Computed values

formula & case & method & remark & transition-state energy relative to the separated reactants [eV] & surface reaction barrier starting from the adsorbed state [eV] & change in transition-state energy on inhibition, inhibited minus uninhibited, most favourable site on each surface [eV] \\
\hline
a-Si$_3$N$_4$ surface bearing 4.3 NH$_2$ groups and 4.3 NH groups per nm² & reaction Ru(dmbd)(CO)3 → Ru(dmbd)(CO)2* + CO (Ru(dmbd)(CO)3 = tricarbonyl(2,3-dimethylbutadiene)ruthenium) at a full inhibitor layer of acetylacetone (enol) (bound by Hacac + NH2* → C5H7O2* + NH3; 3.4 per nm²), less one molecule per cell,, 1.16 nm² supercell & optB88-vdW//r2SCAN+rVV10 & not checked against measurements; a higher saddle may lie on the way; a spectator ligand has slipped on or left its metal; from a constrained structure, not a true saddle; its edge-sharing tetrahedra may be unusually reactive; one patch of a glass that a learned potential made; the constraint may raise the top; the slab has a lower form; the true top may be higher & 2.70 & 3.78 & 1.94 \\
amorphous Ta$_2$O$_5$ with 4.7 OH/nm² & reaction O-H* + Ru(EtCp)2 → O-Ru(EtCp)* + EtCpH (Ru(EtCp)2 = bis(ethylcyclopentadienyl)ruthenium) at a full inhibitor layer of trimethoxy(propyl)silane (bound by Si(nPr)(OMe)3 + H* → SiC5H13O2* + CH4O; 1.6 per nm²), less one molecule per cell,, 1.27 nm² supercell & ωB97M-V//r2SCAN+rVV10 & not checked against measurements; from a constrained structure, not a true saddle; one patch of a glass that a learned potential made; the slab has a lower form & -0.07 & 1.13 & -0.31 \\